Calculated properties

- LaSrSi4 (#119), Ba-on-Sr substitution, 1 in 9: HSE density of states N(E) averaged over approximately EF ± 0.4 eV 0.259 states/eV per atom
- RuRh2Co (P4/mmm), neutral Co vacancy, 32-atom cell: GGA-PBEsol density of states N(E) averaged over approximately EF ± 0.4 eV 1.245 states/eV per atom, spin polarization around the Fermi energy -16.83 %, net μ_spin per cell 13.48 μ_B, largest local magnetic moment (spin contribution) 1.671 μ_B
- Ga3Sc4Si (#25), Ge-on-Si substitution, 1 in 4: HSE density of states N(E) averaged over approximately EF ± 0.4 eV 0.546 states/eV per atom
- PtPdSi (Pm): GGA-PBEsol density of states N(E) averaged over approximately EF ± 0.4 eV 0.217 states/eV per atom
- MoTa4SSe9 (#160): HSE06+D3(BJ) density of states N(E) averaged over approximately EF ± 0.4 eV 0.443 states/eV per atom
- Mg2SrBaSi2 (#99): MS1 density of states N(E) averaged over approximately EF ± 0.4 eV 0.085 states/eV per atom
- face-centered cubic Al, substitutional Ta, 1.85% Ta: MN15-L (remark: doubtful: the k-mesh, or the interpolation on it, may be too coarse) density of states N(E) averaged over approximately EF ± 0.4 eV 0.353 states/eV per atom
- Ru2CsAs2 (#139), neutral Ru self-interstitial, 25-atom cell: HSE density of states N(E) averaged over approximately EF ± 0.4 eV 0.491 states/eV per atom
- Ru2YbSi2 (#139), neutral Si vacancy, 25-atom cell: BEEF-vdW density of states N(E) averaged over approximately EF ± 0.4 eV 0.595 states/eV per atom
- Mg2Si (#62), Cd-on-Mg substitution (13-fold site), 1 in 32: GGA-PBEsol density of states N(E) averaged over approximately EF ± 0.4 eV 0.240 states/eV per atom
- Nb5Ta3As3P5 (#1), Bi-on-P substitution (next to 6 Nb), 1 in 10: GGA-PBEsol density of states N(E) averaged over approximately EF ± 0.4 eV 0.247 states/eV per atom
- ZnPt2CaSi (#129), neutral Zn self-interstitial, 30-atom cell: HSE density of states N(E) averaged over approximately EF ± 0.4 eV 0.320 states/eV per atom
- MnYMg14 (#187), neutral Mg vacancy (next to 10 Mg and 2 Y), 32-atom cell: r²SCAN density of states N(E) averaged over approximately EF ± 0.4 eV 0.500 states/eV per atom, spin polarization around the Fermi energy -7.26 %, net μ_spin per cell 8.97 μ_B, largest local magnetic moment (spin contribution) 4.140 μ_B
- ZnPd6Cr (#47): optB88-vdW density of states N(E) averaged over approximately EF ± 0.4 eV 0.951 states/eV per atom, largest local magnetic moment (spin contribution) 3.038 μ_B
- Pb2Ti6O (#164), Sn-on-Pb substitution, 1 in 6: rMS-RPBEl density of states N(E) averaged over approximately EF ± 0.4 eV 0.975 states/eV per atom
- ScHf4N5 (R-3m), neutral Hf vacancy (site 1 of 2), 30-atom cell: r2SCAN+D3(BJ)-ATM+SOC density of states N(E) averaged over approximately EF ± 0.4 eV 0.225 states/eV per atom
- MgCu2-type Fe2Zr, neutral Zr vacancy, 24-atom cell: DFT-LDA density of states N(E) averaged over approximately EF ± 0.4 eV 1.057 states/eV per atom, spin polarization around the Fermi energy -9.82 %, net μ_spin per cell 23.57 μ_B, largest local magnetic moment (spin contribution) 1.869 μ_B
- In2Ti5 (#12), Cd-on-In substitution, 1 in 8: GGA-PBEsol density of states N(E) averaged over approximately EF ± 0.4 eV 1.161 states/eV per atom
- Nb3Se4 (P63/m): GGA-PBEsol density of states N(E) averaged over approximately EF ± 0.4 eV 0.409 states/eV per atom
- Ru3Pd2Ni3Ge8 (Pm), neutral Ru interstitial, 32-atom cell: r²SCAN density of states N(E) averaged over approximately EF ± 0.4 eV 0.351 states/eV per atom
- Al3Co (#63), neutral B in an interstitial position, 24-atom cell: rSCAN density of states N(E) averaged over approximately EF ± 0.4 eV 0.325 states/eV per atom
- AlBaAs2O8 (#164): HSE density of states N(E) averaged over approximately EF ± 0.4 eV 0.478 states/eV per atom
- Y3LaPo4 (#221): GGA-PBEsol density of states N(E) averaged over approximately EF ± 0.4 eV 0.685 states/eV per atom, highest phonon frequency at q = 0 for the cell used in the calculation 156.8 cm-1
- Ti2SiAs3 (P-4m2), neutral As-on-Si antisite, 48-atom cell: OFR2 density of states N(E) averaged over approximately EF ± 0.4 eV 0.340 states/eV per atom